Simulation summary

La2YMg3 (P4/mmm) / r2SCAN / bulk modulus: 37 GPa
NiPd7Cu4 (P-1) / r2SCAN / energy of formation: -0.06 eV per atom
tetradymite (Bi2Te2S) (R-3m) / r2SCAN+rVV10 / field gradient Vzz (S): 0.27 ×10²¹ V/m² / field gradient's asymmetry (S): 0.00 / quadrupole coupling size (S): 0.446 MHz / highest NQR line (S): 0.223 MHz
Ni2TiSn (Fm-3m) / r2SCAN / elastic constant (C11): 199 GPa / elastic constant (C12): 160 GPa / elastic constant (C44): 80.6 GPa
Ca8Pd2Al (C2/m) / r2SCAN / interband ε2 (3 eV): 3.9 / interband ε2 (5 eV): 3.8
Cs3YNp2Se6 (C2/m) / r2SCAN+rVV10 / magnetisation: 0.23 T
Hf3Zr2Bi2 (C2/m) / r2SCAN / shear modulus: 46.7 GPa / Young's modulus: 122 GPa / Poisson ratio: 0.30 / density: 11.4 g/cm³ / hydrostatic bulk modulus: 102 GPa / universal anisotropy index: 1.1
NaCrW2O8 (P2/c) / r2SCAN+U / energy above hull: 0.0 meV/atom / density: 6.81 g/cm³